{"formula": "NbN(10-11) (P-6m2) deposited on MoS2(0001) (R3m)", "xc": "r2SCAN+rVV10", "shortest nearest-neighbour distance across the interface [Å]": 2.45, "interfacial dipole [eV]": -1.29}
{"formula": "FeNi(101) (P4/mmm) deposited on Ge2Sb2Te5(0001) (P-3m1)", "xc": "r2SCAN+rVV10", "shortest nearest-neighbour distance across the interface [Å]": 2.58, "interfacial dipole [eV]": 0.77}